Ba2 Cr1 O6 Pa1 (space group P4/mbm); r2SCAN; calculated density: 7.38 g/cm³; energy above the convex hull of competing phases: 44 meV/atom; energy of cohesion: 6.35 eV/atom
Ca2 Cr1 O6 V1 (space group Ima2); r2SCAN+U; maximum altermagnetic splitting ΔE_max: 0.06 eV; mean altermagnetic band splitting: 0.011 eV; energy of the lowest non-altermagnetic order relative to the lowest altermagnetic order: 0.2 meV per magnetic atom